DFT results

the reaction O3* → O2* + O* on Ru(0001) precovered with 2.9 PF3 per nm², 1.02 nm² cell
functional: harmonic transition-state theory on RPBE//rev-vdW-DF2
remark: no saddle was found on the path
log10 of the reactive sticking coefficient at 300 °C, neglecting site blocking by the layer: -1.5

Ge4Se3S (P-1), Gd on Ge's site, an ordered alloy, on the 2i site with 1 S + 2 Se neighbours at a mean 2.53 Å, with the pure elements as reservoirs
functional: r2SCAN+rVV10 with HSE06 band edges
remark: not converged with the cell's size; the guest's 4f shell is frozen; not checked against measurements
defect formation energy at mid-gap: -3.89 eV
lowest-formation-energy charge state at midgap: 1 e